Within r2SCAN+rVV10, the reaction Si-C + CH3OH → Si-OCH3 + H-C of one molecule with one Si-C bond in organosilicate glass (SiCOH) with 25% of its bridges as Si-CH2-Si (Si32C16O48H32 model) (at a typical Si–C linkage of 1.88 Å, target Si bonded to 2 O and 2 C, leaving C to 2 H and 2 Si, with Si–C–X angles of 107°, 108° and 118°) (remark: the glass is a bond-switching model) is found to have a ZPVE contribution to the reactant-complex energy (w.r.t. the infinitely separated molecule and glass) of 0.04 eV, a ZPE(TS) − ZPE(free gas) − ZPE(empty glass) of -0.08 eV and a zero-point contribution to the energy of reaction (referenced to the isolated molecule and pristine glass) of 0.09 eV.